Simulation summary

ScAl₃C₃ (P6₃/mmc), electrons in the conduction band
functional: HSE06 with spin–orbit coupling
thermopower at 300 K for a doping level of 1e+18 cm⁻³: -498 μV K⁻¹
thermopower at 300 K for a doping level of 1e+19 cm⁻³: -302 μV K⁻¹
thermopower at 300 K for a doping level of 1e+20 cm⁻³: -126 μV K⁻¹
thermopower at 300 K for a doping level of 1e+21 cm⁻³: -36 μV K⁻¹

Sr₃BN₃ (P4/mmm)
functional: HSE06 with spin–orbit coupling
900 K conductivity-to-relaxation-time ratio (undoped): 0.0022 ×10¹⁸ per Ω m s

inverse spinel Mg₂SnO₄ (Imma), absolute temperature 600 K
functional: r2SCAN
lattice contribution to the thermal conductivity: 11 W/(m·K)
lattice thermal conductivity without isotope scattering: 11 W/(m·K)
phonon thermal conductivity κph in grains of size 100 nm: 6.7 W/(m·K)
phonon thermal diffusivity: 3.2 mm²/s
heat capacity at constant volume (Cv): 3.31 MJ/(m³ K)
anharmonic phonon linewidth as a percentage of phonon frequency (weighted by heat capacity): 2.0

KCrS₂ (R3̄m), absolute temperature 600 K
functional: r2SCAN
median vg of heat-carrying phonons along the direction of lowest κ: 1.9 km s⁻¹
median relaxation time of heat-carrying phonons along the lowest-κ direction: 4.5 ps

ZnIn2GeO6 (R3)
functional: r2SCAN
remark: signs depend on the cell's orientation
SHG coefficient d11: 1.59 pm/V
SHG coefficient d33: -1.41 pm/V
SHG coefficient d31: 1.16 pm/V
SHG coefficient d22: 0.59 pm/V

Al₄SnS₇ (Pc), absolute temperature 600 K
functional: r2SCAN
lattice contribution to the thermal conductivity: 0.80 W/(m·K)
lattice thermal conductivity without isotope scattering: 0.80 W/(m·K)
phonon thermal conductivity κph in grains of size 100 nm: 0.69 W/(m·K)
phonon thermal diffusivity: 0.47 mm²/s
heat capacity at constant volume (Cv): 1.70 MJ/(m³ K)
anharmonic phonon linewidth as a percentage of phonon frequency (weighted by heat capacity): 6.4

CsAlO₂ (Fd3̄m)
functional: r2SCAN
static relative permittivity: 11.3

Ag₂HgGeTe₂Se₂ (C2)
functional: HSE06 with spin–orbit coupling
300 K conductivity-to-relaxation-time ratio (undoped): 0.00011 ×10¹⁸ per Ω m s
600 K conductivity-to-relaxation-time ratio (undoped): 0.029 ×10¹⁸ per Ω m s
900 K conductivity-to-relaxation-time ratio (undoped): 0.25 ×10¹⁸ per Ω m s

CuAuAl2Te4 (I-4)
functional: r2SCAN and r2SCAN+rVV10
remark: signs depend on the cell's orientation
EO coefficient r41: 3.62 pm/V
EO coefficient r63: 3.25 pm/V
EO coefficient r13: 0.06 pm/V
EO coefficient r51: 0.02 pm/V

Cs2CuF6 (I4/mmm)
functional: r2SCAN
remark: has imaginary modes
frequency of the most unstable phonon mode: -16 cm⁻¹
maximum phonon frequency: 669 cm⁻¹
highest Γ-point LO phonon wavenumber: 669 cm⁻¹

CuGeF₆ (P1̄), absolute temperature 300 K
functional: r2SCAN
frequency below which phonons contribute 50% of κL in 100 nm grains: 76 cm⁻¹
frequency below which phonons contribute 90% of κL in 100 nm grains: 317 cm⁻¹

SrCa₂SnSe₄ (P2/m)
functional: r2SCAN+rVV10
Sr-projected ⟨ωph⟩: 122 cm⁻¹
Ca-projected ⟨ωph⟩: 171 cm⁻¹
Sn-projected ⟨ωph⟩: 74 cm⁻¹
Se-projected ⟨ωph⟩: 119 cm⁻¹

BaAg₂TiSe₃S (P1), p-type transport
functional: r2SCAN with spin–orbit coupling
remark: The undoped crystal's own electrons and holes change the coefficient by 10 μV/K or more up to 10¹⁸ per cm³ at 900 K, and the second set's often at heavier doping and lower temperature too. Those values hang on the gap, and on giving electrons and holes the same relaxation time. r2SCAN usually makes a gap too narrow. HSE06 gives these bands a gap of 1.33 eV
thermopower at 900 K for a doping level of 1e+18 cm⁻³: 355 μV K⁻¹
thermopower at 900 K for a doping level of 1e+19 cm⁻³: 344 μV K⁻¹
thermopower at 900 K for a doping level of 1e+20 cm⁻³: 169 μV K⁻¹

CdAlCl₄ (P1̄)
functional: r2SCAN+rVV10 and r2SCAN
strongest IR peak position: 463 cm⁻¹
IIR of the strongest band: 316 km/mol
total integrated IR intensity: 1095 km/mol
highest infrared-active longitudinal optical mode frequency: 536 cm⁻¹

CdIn₂GeN₄ (I4̄2m), absolute temperature 600 K
functional: r2SCAN
frequency below which phonons contribute 50% of κL in 100 nm grains: 79 cm⁻¹
frequency below which phonons contribute 90% of κL in 100 nm grains: 166 cm⁻¹

LiCaN (Pnma), absolute temperature 300 K
functional: r2SCAN
frequency below which phonons contribute 50% of κL in 100 nm grains: 125 cm⁻¹
frequency below which phonons contribute 90% of κL in 100 nm grains: 298 cm⁻¹